r²SCAN gives tetragonal Sc2TiGaN (scandium titanium gallium nitride) (space group P4/mmm, #123) an imaginary dielectric function ε2 (interband only) at 0.5 eV of 19, an imaginary dielectric function ε2 (interband only) at 0.75 eV of 18, an imaginary dielectric function ε2 (interband only) at 1 eV of 14, an imaginary dielectric function ε2 (interband only) at 1.25 eV of 15, an imaginary dielectric function ε2 (interband only) at 1.5 eV of 15 and an imaginary dielectric function ε2 (interband only) at 2 eV of 20.
r2SCAN+U predicts that orthorhombic SnVO4 (tin vanadium oxide) (space group Cmmm, #65) has a magnitude of the V spin magnetic moment with spin-orbit coupling of 0.83 μB and a net spin moment with SOC of 1.00 μB per formula unit.
r²SCAN predicts that rhombohedral Ba2SrZn9 intermetallic (space group R-3m, #166) has a Zn–Zn nearest-neighbor distance of 2.44 Å, a closest Ba–Zn contact distance of 3.32 Å and a closest Sr–Zn contact distance of 3.59 Å.
r2SCAN shifted to the HSE06 gap predicts that monoclinic Ca3Tb2PuN6 (calcium terbium plutonium nitride) (space group C2/m, #12) (remark: 4f levels left out) has a calculated optical absorption onset relative to Eg of 0.36 eV, a direct absorption edge (α = 10 μm⁻¹) of 2.04 eV, a direct contribution to the absorption coefficient at 589 nm of 15 per μm and an ideal PCE at 0.5 μm absorber thickness (direct transitions only) of 21.0 %.